Q: What does HSE06 on r2SCAN geometries give for an O atom (bonded to 1 In and 2 Zn; to 2 In and 2 Zn without the defect; 2.21 Å from the defect) at interstitial H (charge -1; as a hydroxyl; nearest metals In at 2.5 Å, Zn at 2.6 Å, In at 2.8 Å, Zn at 2.8 Å and Zn at 2.8 Å) in amorphous InGaZnO4 of low density (4.75 g/cm³) (remark: such values missed their lab check; a learned potential made the glass; metals trap two of the electrons, and in HSE06 such forms are almost never as stable as charge +1; includes a lasting rearrangement of the glass)?
A: The ¹⁷O quadrupole coupling constant (C_Q) is -3.77 MHz.

Q: What does HSE06 on r2SCAN geometries give for an O atom (bonded to 3 Ga; 3.18 Å from the defect) at interstitial H (charge +1; as a hydroxyl; nearest metals Ga at 2.4 Å, Zn at 2.5 Å, Ga at 3.1 Å, In at 3.2 Å and Zn at 3.7 Å) in amorphous In-Ga-Zn oxide (In:Ga:Zn = 3:2:1) (remark: such values missed their lab check; a learned potential made the glass)?
A: The ¹⁷O quadrupole coupling constant (C_Q) is 4.41 MHz.

Q: What does HSE06 on r2SCAN geometries give for an O atom (bonded to 1 In and 2 Ga; 3.01 Å from the defect) at interstitial H (charge +1; as a hydroxyl; nearest metals In at 2.7 Å, In at 2.7 Å, In at 2.7 Å, Ga at 3.0 Å and In at 3.3 Å) in amorphous In-Ga mixed oxide with a molar In-to-Ga ratio of 1:1 (remark: such values missed their lab check; a learned potential made the glass)?
A: The ¹⁷O quadrupole coupling constant (C_Q) is 4.86 MHz.

Task: estimate the r2SCAN with semicore states result for an O atom (bonded to 2 In and 2 Zn at 1.94 to 2.31 Å) in amorphous In-Ga-Zn oxide (In:Ga:Zn = 2:1:2) (defect-free, quenched sample 1) (remark: such values missed their lab check; a learned potential made the glass).
Answer: ¹⁷O quadrupole coupling constant (C_Q) -1.95 MHz

Task: estimate the DFT-r2SCAN result for an O atom (bonded to 3 Ga; 3.94 Å from the defect) at an O vacancy (charge +2; the missing O was bonded to 3 Ga; nearest metals Ga at 1.8 Å, Ga at 2.2 Å, Ga at 2.4 Å, Ga at 2.4 Å and Ga at 3.2 Å) in glassy Ga2O3 (remark: such values missed their lab check; a learned potential made the glass; includes a lasting rearrangement of the glass; the sign means little, as η is near 1).
Answer: ¹⁷O quadrupole coupling constant (C_Q) -4.91 MHz and asymmetry ηQ of the quadrupole coupling tensor 0.93

Q: What does LAK on r2SCAN geometries give for an O atom (bonded to 2 In and 2 Ga at 1.91 to 2.43 Å) in In-Ga-Zn oxide (amorphous, 3:1:2 metal atomic ratio) (undefected host, quenched structure no. 7) (remark: such values missed their lab check; a learned potential made the glass)?
A: The ¹⁷O quadrupole coupling constant (C_Q) is 4.56 MHz.

Q: What does LAK on r2SCAN geometries give for an O atom (bonded to 1 In, 1 Ga and 1 Zn; 3.79 Å from the defect) at interstitial H (charge -1; as H on metal; nearest metals Ga at 1.7 Å, Zn at 2.0 Å, Zn at 2.4 Å, Zn at 2.8 Å and Zn at 3.2 Å) in In-Ga-Zn oxide (amorphous, 2:1:3 metal atomic ratio) (remark: such values missed their lab check; a learned potential made the glass; usually not the lowest form at this charge; the sign means little, as η is near 1)?
A: The ¹⁷O quadrupole coupling constant (C_Q) is -3.42 MHz.

Task: estimate the LAK on r2SCAN geometries result for an O atom (bonded to 1 Ga and 2 Zn; 3.87 Å from the defect) at interstitial H (charge +1; as a hydroxyl; nearest metals Zn at 2.3 Å, In at 2.6 Å, In at 2.7 Å, In at 2.7 Å and Zn at 3.0 Å) in In-Ga-Zn oxide (amorphous, 5:1:3 metal atomic ratio) (remark: such values missed their lab check; a learned potential made the glass).
Answer: ¹⁷O quadrupole coupling constant (C_Q) 4.26 MHz

Task: estimate the HSE06 on r2SCAN geometries result for an O atom (bonded to 1 Ga and 2 Zn; 2.86 Å from the defect) at an O vacancy holding two H (charge 0; as two H on metals; the missing O was bonded to 2 In and 2 Zn; nearest metals Zn at 1.8 Å, In at 2.2 Å, In at 2.4 Å, Zn at 3.0 Å and Ga at 3.4 Å) in In-Ga-Zn oxide (amorphous, 1:1:2 metal atomic ratio) (remark: such values missed their lab check; a learned potential made the glass).
Answer: ¹⁷O quadrupole coupling constant (C_Q) 5.30 MHz

Task: estimate the DFT-r2SCAN result for an O atom (bonded to 2 Ga and 1 Zn; 3.98 Å from the defect) at interstitial H (charge -1; as H on metal; nearest metals Zn at 1.7 Å, In at 1.9 Å, Zn at 2.5 Å, In at 2.9 Å and Zn at 3.2 Å) in In-Ga-Zn oxide (amorphous, 1:1:4 metal atomic ratio) (remark: such values missed their lab check; a learned potential made the glass; usually not the lowest form at this charge).
Answer: ¹⁷O quadrupole coupling constant (C_Q) 5.53 MHz and asymmetry ηQ of the quadrupole coupling tensor 0.26

Q: What does LAK on r2SCAN geometries give for an O atom (bonded to 1 In and 2 Ga; 3.42 Å from the defect) at interstitial H (charge +1; as a hydroxyl; nearest metals Ga at 2.4 Å, In at 2.6 Å, In at 2.9 Å, Zn at 3.0 Å and Ga at 3.1 Å) in In-Ga-Zn oxide (amorphous, 2:3:1 metal atomic ratio) (remark: such values missed their lab check; a learned potential made the glass; includes a lasting rearrangement of the glass)?
A: The ¹⁷O quadrupole coupling constant (C_Q) is 6.10 MHz.

Q: What does HSE06 on r2SCAN geometries give for an O atom (bonded to 1 In and 2 Ga; 3.13 Å from the defect) at an O vacancy holding two H (charge +2; as one H on metal and a hydroxyl; the missing O was bonded to 3 Ga; nearest metals Ga at 1.8 Å, Ga at 2.4 Å, Ga at 2.8 Å, Ga at 2.9 Å and Ga at 3.1 Å) in In-Ga-Zn oxide (amorphous, 1:4:1 metal atomic ratio) (remark: such values missed their lab check; a learned potential made the glass)?
A: The ¹⁷O quadrupole coupling constant (C_Q) is 5.34 MHz.

Task: estimate the LAK on r2SCAN geometries result for an O atom (bonded to 2 In and 2 Zn; 3.98 Å from the defect) at an O vacancy holding two H (charge +2; as one H on metal and a hydroxyl; the missing O was bonded to 2 In and 2 Zn; nearest metals In at 2.0 Å, Zn at 2.1 Å, In at 2.7 Å, Zn at 3.3 Å and Zn at 3.4 Å) in amorphous In-Zn mixed oxide with a molar In-to-Zn ratio of 2:1 (remark: such values missed their lab check; a learned potential made the glass).
Answer: ¹⁷O quadrupole coupling constant (C_Q) 1.84 MHz

Task: estimate the r2SCAN with semicore states result for an O atom (bonded to 3 Ga at 1.86 to 1.90 Å) (the 2nd highest in coupling of 3 such) in amorphous Ga-Zn mixed oxide with a molar Ga-to-Zn ratio of 5:1 (undefected host, quenched structure no. 2) (remark: such values missed their lab check; a learned potential made the glass).
Answer: ¹⁷O quadrupole coupling constant (C_Q) 5.26 MHz

Q: What does DFT-r2SCAN give for an O atom (bonded to 1 In and 2 Ga; 3.29 Å from the defect) at an O vacancy (charge 0; the missing O was bonded to 4 In; nearest metals In at 1.9 Å, In at 2.1 Å, In at 2.2 Å, Ga at 3.3 Å and In at 3.6 Å) in amorphous In-Ga mixed oxide with a molar In-to-Ga ratio of 1:2 (remark: such values missed their lab check; a learned potential made the glass)?
A: The ¹⁷O quadrupole coupling constant (C_Q) is 5.06 MHz and the asymmetry ηQ of the quadrupole coupling tensor is 0.20.

Task: estimate the DFT-r2SCAN result for an O atom (bonded to 2 In and 2 Zn at 1.91 to 2.30 Å) in In-Ga-Zn oxide (amorphous, 5:1:6 metal atomic ratio) (undefected host, quenched structure no. 2) (remark: such values missed their lab check; a learned potential made the glass).
Answer: ¹⁷O quadrupole coupling constant (C_Q) 3.15 MHz and asymmetry ηQ of the quadrupole coupling tensor 0.75

Task: estimate the HSE06 on r2SCAN geometries result for an O atom (bonded to 3 In; 3.27 Å from the defect) at an O vacancy (charge 0; the missing O was bonded to 3 In; nearest metals In at 1.5 Å, In at 1.8 Å, In at 3.0 Å, In at 3.6 Å and In at 3.7 Å) in glassy In2O3 (remark: such values missed their lab check; a learned potential made the glass).
Answer: ¹⁷O quadrupole coupling constant (C_Q) 5.22 MHz

Q: What does LAK on r2SCAN geometries give for an O atom (bonded to 3 In and 1 Zn; 3.51 Å from the defect) at interstitial H (charge -1; as a hydroxyl; nearest metals Zn at 2.7 Å, In at 2.7 Å, In at 2.8 Å, Zn at 2.8 Å and In at 3.0 Å) in amorphous In-Zn mixed oxide with a molar In-to-Zn ratio of 1:1 (remark: such values missed their lab check; a learned potential made the glass; it may ionize in a larger cell; metals trap two of the electrons, and in HSE06 such forms are almost never as stable as charge +1; includes a lasting rearrangement of the glass)?
A: The ¹⁷O quadrupole coupling constant (C_Q) is 2.12 MHz.

Q: What does DFT-r2SCAN give for an O atom (bonded to 1 In, 1 Ga and 1 Zn at 1.84 to 2.22 Å) in amorphous In-Ga-Zn oxide (In:Ga:Zn = 4:2:3) (defect-free, quenched sample 1) (remark: such values missed their lab check; a learned potential made the glass)?
A: The ¹⁷O quadrupole coupling constant (C_Q) is 5.84 MHz and the asymmetry ηQ of the quadrupole coupling tensor is 0.57.

Task: estimate the HSE06 on r2SCAN geometries result for an O atom (bonded to 3 In; 3.64 Å from the defect) at an O vacancy holding one H (charge +1; as H on metal; the missing O was bonded to 4 In; nearest metals In at 2.0 Å, In at 2.2 Å, In at 2.8 Å, In at 3.0 Å and In at 3.6 Å) in amorphous In-Zn mixed oxide with a molar In-to-Zn ratio of 5:1 (remark: such values missed their lab check; a learned potential made the glass).
Answer: ¹⁷O quadrupole coupling constant (C_Q) 3.77 MHz

Task: estimate the HSE06 on r2SCAN geometries result for an O atom (bonded to 2 In and 1 Ga; to 2 In, 1 Ga and 1 Zn without the defect; 2.44 Å from the defect) at interstitial H (charge +1; as a hydroxyl; nearest metals In at 2.4 Å, In at 2.5 Å, In at 2.6 Å, Ga at 3.1 Å and In at 3.1 Å) in amorphous In-Ga-Zn oxide (In:Ga:Zn = 3:1:1) (remark: such values missed their lab check; a learned potential made the glass).
Answer: ¹⁷O quadrupole coupling constant (C_Q) 3.58 MHz

Q: What does DFT-r2SCAN give for an O atom (bonded to 1 In and 2 Ga; 3.63 Å from the defect) at an O vacancy (charge +2; the missing O was bonded to 3 Ga; nearest metals Ga at 1.9 Å, Ga at 1.9 Å, Ga at 2.4 Å, Zn at 2.7 Å and Zn at 3.1 Å) in In-Ga-Zn oxide (amorphous, 1:3:2 metal atomic ratio) (remark: such values missed their lab check; a learned potential made the glass)?
A: The ¹⁷O quadrupole coupling constant (C_Q) is 4.23 MHz and the asymmetry ηQ of the quadrupole coupling tensor is 0.73.

Q: What does DFT-r2SCAN give for an O atom (bonded to 1 In, 1 Ga and 2 Zn; 2.74 Å from the defect) at interstitial H (charge -1; as H on metal; nearest metals Zn at 1.6 Å, Ga at 1.8 Å, In at 3.0 Å, In at 3.2 Å and Zn at 3.3 Å) in In-Ga-Zn oxide (amorphous, 2:1:1 metal atomic ratio) (remark: such values missed their lab check; a learned potential made the glass; usually not the lowest form at this charge)?
A: The ¹⁷O quadrupole coupling constant (C_Q) is 2.52 MHz and the asymmetry ηQ of the quadrupole coupling tensor is 0.79.

Task: estimate the LAK on r2SCAN geometries result for an O atom (bonded to 1 Ga and 2 Zn; 2.18 Å from the defect) at interstitial H (charge -1; as a hydroxyl; nearest metals Zn at 2.4 Å, Zn at 2.4 Å, In at 2.6 Å, Zn at 2.7 Å and Zn at 2.7 Å) in In-Ga-Zn oxide (amorphous, 1:3:6 metal atomic ratio) (remark: such values missed their lab check; a learned potential made the glass; metals trap two of the electrons, and in HSE06 such forms are almost never as stable as charge +1).
Answer: ¹⁷O quadrupole coupling constant (C_Q) 3.69 MHz

Task: estimate the r2SCAN with semicore states result for an O atom (bonded to 4 In at 2.05 to 2.30 Å) in amorphous In-Ga-Zn oxide (In:Ga:Zn = 10:1:1) (defect-free, quenched sample 4) (remark: such values missed their lab check; a learned potential made the glass).
Answer: ¹⁷O quadrupole coupling constant (C_Q) 1.81 MHz

Q: What does LAK on r2SCAN geometries give for an O atom (bonded to 4 Zn; 3.44 Å from the defect) at interstitial H (charge +1; as a hydroxyl; nearest metals Ga at 2.4 Å, Zn at 2.5 Å, Zn at 2.6 Å, Ga at 2.8 Å and Zn at 3.1 Å) in amorphous Ga-Zn mixed oxide with a molar Ga-to-Zn ratio of 1:2 (remark: such values missed their lab check; a learned potential made the glass)?
A: The ¹⁷O quadrupole coupling constant (C_Q) is 3.53 MHz.

Q: What does r2SCAN with semicore states give for an O atom (bonded to 4 In at 2.15 to 2.55 Å) in amorphous In-Ga-Zn oxide (In:Ga:Zn = 4:1:1) (defect-free, quenched sample 3) (remark: such values missed their lab check; a learned potential made the glass; the sign means little, as η is near 1)?
A: The ¹⁷O quadrupole coupling constant (C_Q) is 1.64 MHz.

Task: estimate the LAK on r2SCAN geometries result for an O atom (bonded to 1 Ga and 3 Zn; 3.01 Å from the defect) at interstitial H (charge -1; as H on metal; nearest metals Ga at 1.6 Å, Zn at 2.4 Å, Ga at 3.0 Å, Ga at 3.2 Å and Zn at 3.3 Å) in amorphous Ga-Zn mixed oxide with a molar Ga-to-Zn ratio of 1:1 (remark: such values missed their lab check; a learned potential made the glass; usually not the lowest form at this charge).
Answer: ¹⁷O quadrupole coupling constant (C_Q) 3.04 MHz

Q: What does r2SCAN with semicore states give for an O atom (bonded to 4 In at 2.03 to 2.37 Å) in amorphous In-Ga oxide (In:Ga = 2:1) (defect-free, quenched sample 2) (remark: such values missed their lab check; a learned potential made the glass)?
A: The ¹⁷O quadrupole coupling constant (C_Q) is 2.82 MHz.

Task: estimate the HSE06 on r2SCAN geometries result for an O atom (bonded to 1 In and 3 Zn; 3.65 Å from the defect) at interstitial H (charge -1; as a hydroxyl; nearest metals In at 2.3 Å, Zn at 2.4 Å, Zn at 2.5 Å, Zn at 2.5 Å and Zn at 2.6 Å) in amorphous In-Zn mixed oxide with a molar In-to-Zn ratio of 1:5 (remark: such values missed their lab check; a learned potential made the glass; metals trap two of the electrons, and in HSE06 such forms are almost never as stable as charge +1).
Answer: ¹⁷O quadrupole coupling constant (C_Q) -2.54 MHz